DFT results

formula & symmetry & case & functional & remark & result \\
\hline
Nb2B3 & Cmcm & (001) surface, 9.3 Å film & vdW-DF-C09 & - & electronic DOS in a window of about ±0.2 eV centered on the Fermi energy 0.309 states/eV per atom \\
TiSn2Pt2Se10 & - & neutral Se vacancy (next to 1 Pt and 2 Sn) in a sheet, 30-atom cell & TM & - & WF 5.07 eV \\
TiIn$_7$As$_5$Sb$_3$ & Cm & dopants on nearby sites & PBEsol & - & net μ$_{spin}$ per cell 1.926 μ_B; maximum spin magnetic moment on a single atom 0.700 μ_B \\
Rb2OsO2F4 & C2/m & - & HSE06 & - & calculated E$_{gap}$ (HOMO-LUMO) 3.192 eV \\
SrZn$_5$ & P6/mmm & Al substituting for Zn (6-fold site), on 1 of 30 sublattice sites & HSEsol & - & electronic DOS in a window of about ±0.4 eV centered on the Fermi energy 0.314 states/eV per atom \\
VSnO$_4$ & I4$_1$md & (110) surface plane, 6.9 Å slab & LDA & doubtful & WF 5.75 eV \\
SrIn$_2$SnO$_6$ & R3 & Sb substituting for Sn, on 1 of 4 sublattice sites & SevenNet-0 (machine-learned potential) & - & substitution energy 0.66 eV \\
ScAgP$_2$Se$_6$ & P$\bar{3}$1c & sheet, thickness of 2 layers & LDA & - & ionization potential (IP) 5.76 eV \\